Simulation summary

LaCuNiGe2 (space group P4/nmm), (100) surface, 8.4 Å film; r2SCAN; mean NN distance: 2.538 angstrom; z_max − z_min of the slab's atomic positions: 6.591 angstrom; shortest nearest-neighbor distance: 2.354 angstrom
monoclinic ordered W0.25Mo0.75P1.5As0.5 (space group Cm), Ge_P defect (site 2 of 6), 1 in 18; r2SCAN+D3(BJ); mean density of states in a window of roughly ±0.4 eV centred on E_F: 0.204 states/eV per atom
Au9CuIn2 (space group P4/mmm), neutral In-on-Au antisite (site 4 of 4), 24-atom cell, from the pure elements; PET-MAD-S 1.6 (machine-learned potential); defect formation enthalpy ΔH_f: -0.03 eV
InGeTe3 (space group P-31m), sheet, 2 layers; r2SCAN (remark: doubtful); directional harmonic mean hole mass ⟨1/m_h*⟩⁻¹: 0.259 m_e
tetragonal CaScSe2(110) surface (space group P4/mmm), 8.4 Å film; optPBE-vdW; mean density of states in a window of roughly ±0.2 eV centred on E_F: 0.381 states/eV per atom
rhombohedral Au3ZnSn3(11-20) surface (space group R-3), 7.9 Å film; PBEsol (remark: doubtful); mean density of states in a window of roughly ±0.2 eV centred on E_F: 0.382 states/eV per atom
M'-YTaO4 (space group P2/c), Ir substituting for Y, 1 in 4; PBEsol; substitution energy: 9.64 eV
trigonal ordered Mg2Sn1.5Ge1.5O8 (space group P3m1), neutral H_i defect, 26-atom cell; r2SCAN+D3(BJ)-ATM; calculated max. energy gap near E_F: 2.853 eV; calculated energy gap between occupied and unoccupied states: 0.000 eV
hexagonal Y2CSe (space group P63/mmc), N_C defect, 1 in 8; PET-MAD-S 1.6+D3(BJ) (machine-learned potential); substitution energy: -2.85 eV
monoclinic Ag2PbBr4(110) surface (space group C2/m), 12.7 Å film; PET-MAD-S 1.6 (machine-learned potential); E_surf: 0.18 J m⁻²
trigonal BaSi2 (space group P-3m1), neutral Si-on-Ba antisite, 27-atom cell, Si-rich; r2SCAN+D4 (remark: doubtful: it includes the strain energy of another functional's geometry); defect formation enthalpy ΔH_f: 2.20 eV
tetragonal Ca4SnP (space group P4/mmm); r2SCAN; mean density of states in a window of roughly ±0.2 eV centred on E_F: 0.390 states/eV per atom
Cs2KInCl6 (space group Fm-3m), Hg substituting for In, 1 in 4; rMS-RPBEl (remark: doubtful: it includes the strain energy of another functional's geometry); substitution energy: 3.95 eV
tetragonal RuSn2 (space group I4/mcm), W_Sn defect, 6.25% W; r2SCAN+rVV10; mean density of states in a window of roughly ±0.4 eV centred on E_F: 0.542 states/eV per atom
Mo3IrPtAl3 (space group R3), neutral Ir-on-Pt antisite, 32-atom cell, from the pure elements; HSE06 (remark: doubtful: it includes the strain energy of another functional's geometry); defect formation enthalpy ΔH_f: -0.03 eV
cubic Ti3Ga2N(001) surface (space group P4132), 10.2 Å film; SOGGA; workfunction: 3.74 eV
RbCrSe2 (space group R3m), (11-20) surface, 3.8 Å film; SCAN+rVV10; workfunction: 3.52 eV
monoclinic Ca3Ir2B(110) surface (space group C2/c), 12.2 Å film; r2SCAN; mean NN distance: 2.334 angstrom; z_max − z_min of the slab's atomic positions: 10.96 angstrom; shortest nearest-neighbor distance: 1.895 angstrom
hexagonal ScAuIn (space group P63/mmc); r2SCAN+SOC; mean density of states in a window of roughly ±0.2 eV centred on E_F: 0.465 states/eV per atom
orthorhombic Ni6Co2Cu3Al (space group Immm); MACE-MPA-0 (machine-learned potential); mean atomic volume: 11.3 Å³ per atom
monoclinic ordered Si0.5Ge0.4Sn0.1 (space group Cm), C_Sn defect, 1 in 5; GFN1-xTB (tight binding); calculated max. energy gap near E_F: 0.339 eV; calculated energy gap between occupied and unoccupied states: 0.339 eV
monoclinic Hg4BiS2Cl5 (space group P21), Zn_Hg defect (site 2 of 4), 1 in 8; r2SCAN; substitution energy: -1.09 eV
tetragonal HfAlC2(110) surface (space group P4/mmm), 9.0 Å film; HSE06; calculated band-gap energy: 0.00 eV
triclinic Fe4PdNi7(001) surface (space group P-1), 12.3 Å film; r2SCAN; E_surf: 2.28 J m⁻²